With r2SCAN+rVV10, we obtain for free-standing monolayer h-BN with a Stone-Wales defect and one adsorbed V atom (where it lands from above) (remark: the atom heals the defect) a Bader charge of V of 1.42 e, a Hirshfeld moment of V of 1.07 μB, a net spin moment of 1 μB, a shortest V-N distance of 1.86 Å and a shortest V-B distance of 2.00 Å.
With optB88-vdW on rev-vdW-DF2 geometries, we obtain for an ordered monolayer of the alkyne C14H26 (R-C≡CH → RCC* + ½ H2, R = dodecyl) on clean aluminum (111) surface (4.15 molecules per nm², 2 per cell) (remark: not checked against measurements; noisy by about 0.05 eV) a work function of the uncoated surface of 4.21 eV.
Calculations on an O atom (neighbours Ga at 1.81 Å (which has 4 O), Zn at 1.90 Å (4 O), Zn at 1.99 Å (4 O)) in amorphous Ga-Zn oxide (Ga:Zn = 1:1) (defect-free, quenched sample 6, 1 eV broadening, energy scale calibrated to ZnO's measured peak) with r2SCAN with a full core hole (remark: such values missed their lab check; a learned potential made the glass) yield an onset of the O K-edge absorption (where the cross-section reaches 0.25 Mb) of 532.32 eV, a centroid of the O K-edge absorption (over 528 to 548 eV) of 538.59 eV, a peak energy of the O K-edge absorption (1st of 2 peaks) of 535.3 eV and a peak energy of the O K-edge absorption (2nd of 2 peaks) of 545.6 eV.
With r2SCAN meta-GGA, we obtain for fluorine-doped anatase TiO2 (I41/amd), 3.12% O-site substitution, 1.8×10²¹ cm⁻³ (periodic array of neutral dopants, at the undoped r2SCAN lattice, no spin-orbit coupling) (remark: the same calculation in HSE06 missed its lab check) a computed change in the band gap on doping (between the host-like band edges) of 0.137 eV.
Calculations on an As vacancy near the interface of pseudomorphic In0.5Ga0.5As on InP(001) (9.6 Å into the In0.5Ga0.5As from interface 2, at a site bonded to 2 Ga + 2 In) with HISS (remark: one site in one model; a metastable level in HSE06; the same calculation in HSE06 missed its lab check) yield a transition level above valence band of In0.5Ga0.5As (+3/+2) of 0.20 eV.
With PBEsol on r2SCAN+rVV10 geometries, we obtain for (0001)-oriented WZ GaN between two shorted SrVO3(001) electrodes terminated by VO2 planes (8 cation planes thick, cubic perovskite SrVO3 strained to fit the film, abrupt single-domain model) (remark: the same calculation in r2SCAN+rVV10 missed its lab check; an electrode reconstructed; sensitive to spin; a band edge is near the Fermi level in r2SCAN+rVV10, so carriers may spill into the film; includes any change in the interface's bonding) a change in the electron barrier on polarization switching (pointing away from the electrode minus toward it) of 1.46 eV.
Calculations on a C atom (bonded to 2 H and 2 C; 2.7 Å above the adsorbate-free surface's top heavy atom) of intact adsorbed Ru(EtCp)2 on structurally distorted (100)-oriented cubic TaN with a bare surface (coverage 0.65 per nm²) with RPBE ΔSCF on r2SCAN+rVV10 geometries (remark: not checked against measurements; the thin slab distorts; the surface is metastable, as it has a lower form; a lower magnetic state wasn't used; partly dissociated, with a bond stretched by over 18%; the slab is probably too thin, so it may be 0.4 eV off; a bond of the surface opens) yield a core-level C 1s binding-energy shift (relative to C bonded to 2 H and 2 C in gaseous Ru(EtCp)2, after adding the adsorbate-free surface's work function) of -1.62 eV.
With B3LYP-D4/C-PCM, we obtain for the first intermediate for Ge-O bond breaking with aqueous HF2⁻ as the etching species (GeO2 represented by the Ge(OGeH3)2(OH)-OGeH3 cluster) (3 further explicit waters, etchant at 1 mol/L, associative path; at this point: adduct) a Ge-O distance (bond to the leaving group) of 1.899 Å, a Ge-F distance (new bond) of 1.913 Å and an angle between the new bond and the bond to the leaving group of 177 degrees.
With r2SCAN+rVV10 with HSE06 band edges, we obtain for a zirconium substitutional on antimony in BiSbTe3 in P2/m (an ordered alloy, with the pure elements as reservoirs) (remark: an unsure finite-size correction; not checked against measurements) a formation energy with Fermi level in mid gap of -2.25 eV and a most stable charge with Fermi level in mid gap of 1 e.
Calculations on an O atom (bonded to 3 In and 1 Zn; 2.67 Å from the defect) at an O vacancy holding two H (charge +2; as one H on metal and a hydroxyl; the missing O was bonded to 3 In and 1 Zn; nearest metals In at 2.1 Å, In at 2.1 Å, Zn at 2.5 Å, In at 2.6 Å and Zn at 3.2 Å) in a-InGaZnO (In:Ga:Zn = 2:1:3) with LAK on r2SCAN geometries (remark: such values missed their lab check; a learned potential made the glass; the sign means little, as η is near 1) yield a quadrupole coupling C_Q of ¹⁷O of -2.58 MHz.
Calculations on an N atom (in C16H40N4Ta; bonded to 2 C and Ta; one of 2 alike) of reacted Ta(NtBu)(NEt2)3 (turned into C16H40N4Ta (with H from the slab, on O)) on HfO2(-111) (monoclinic, hydroxylated, 2.3 terminal OH nm⁻² + 2.3 bridging OH nm⁻²) (coverage 0.57 per nm²) with PBEsol ΔSCF on r2SCAN+rVV10 geometries (remark: its lab check passed, but had no case like this; other products may be lower) yield a core-level N 1s binding energy (from the vacuum level of the adsorbate-free surface, calibrated to one measured line) of 402.71 eV.
Calculations on the reaction AlCpI2* → AlCpI* + I* on Al/Ir-terminated IrAl(110) with r2SCAN+rVV10//rev-vdW-DF2 (remark: the same calculation in rev-vdW-DF2 missed its lab check; an adsorbate's ring lies on the surface, and has nearly left its metal; no saddle was found on the path) yield an energy of the proposed path's top above the adsorbed reactant of 0.30 eV.